Simulation summary

bond scission of adsorbed HCHO that gives HCO* and H* on ruthenium (0001) by optB88-vdW//rev-vdW-DF2 (remark: the same calculation in rev-vdW-DF2 missed its lab check) → intrinsic activation energy of the surface step, from the adsorbed reactant 0.21 eV, ETS relative to the gas-phase reactant -1.15 eV
reaction Mo(C6H6)2* → Mo(cyclo[CCHCHCHCHCH])(C6H6)* + H* on Mo(110) precovered with 4.6 H per nm², in-plane cell area 1.75 nm² by RPBE//rev-vdW-DF2 → intrinsic activation energy of the surface step, from the adsorbed reactant 0.82 eV, ΔETS relative to the clean surface (gas-phase reference for both) 0.17 eV